Within RPBE on r2SCAN geometries, substitutional Pt on the Ti site in amorphous Ti₄₇N₃₃O₂₀ (mean over sites) (remark: not checked against measurements; a learned potential made the glass; other atoms move most in some hops; some hops don't start from their lowest state; only 1 site gave a value; sites were chosen for an easy hop of the host's atom) is found to have a barrier to jump into a neighbouring Ti vacancy of 0.54 eV. Pd on Ti's site in amorphous Ti42Si8N50 (mean over sites) was studied in RPBE on r2SCAN geometries (remark: not checked against measurements; a learned potential made the glass; sites were chosen for an easy hop of the host's atom), where its barrier to jump into a neighbouring Ti vacancy equals 0.46 eV.